Calculated properties

At the HSE06 hybrid DFT level, Cd3Se2S (Cc) shows a computed E_g (direct) of 1.64 eV, a D_calc of 5.26 g/cm3 and a decomposition energy ΔE_d (compound minus competing phases) of 4 meV atom⁻¹. According to HSE06 hybrid DFT, CuRhSnS4 (Imma) has a computed E_g (direct) of 1.60 eV.